Computed values

When a tantalum dopant on an antimony site in enargite-type Cu$_{3}$SbS$_{4}$ (1 in 4) is calculated with HSE06 (remark: doubtful: it includes the strain energy of another functional's geometry), the ΔE$_{sub}$ is -2.76 eV.
We ran HSE06 on Ta substituting for Ti in Ti2FePt (P4/mmm) (1 in 16) (remark: doubtful: it includes the strain energy of another functional's geometry) and found that its ΔE$_{sub}$ is 0.59 eV.
When a zinc dopant on a cobalt site in ZrCo$_{2}$BSi (I4mm) (1 in 10) is calculated with HSE06, the ΔE$_{sub}$ is 1.36 eV.
When an iridium dopant on a tantalum site in Ba$_{2}$LaTaO$_{6}$ (R$\bar{3}$) (1 in 4) is calculated with SevenNet-0 (machine-learned potential), the ΔE$_{sub}$ is 7.79 eV.